Calculated properties

Sc2TiTe4 (Cmmm) by r²SCAN => formation energy -1.22 eV per atom